First-principles data

Within r²SCAN+rVV10, a slab model of the orthorhombic Pca21 HfO2 (001) surface (free-standing, 12 cation layers) (without surface passivation, polar axis along [001], surfaces designated by the film's polarization as cut) (remark: not checked against measurements; the film left that phase as it relaxed, and what it became depends on the search; the phase may yet survive in DFT; a lower form may have been missed) is found to have an average Bader charge per cation in cation layer 1 from the P+ surface of 2.59 e, an average Bader charge per cation in cation layer 2 from the P+ surface of 2.64 e, an average Bader charge per cation in cation layer 3 from the P+ surface of 2.64 e, an average Bader charge per cation in cation layer 4 from the P+ surface of 2.65 e, an average Bader charge per cation in cation layer 5 from the P+ surface of 2.65 e and an average Bader charge per cation in cation layer 6 from the P+ surface of 2.65 e.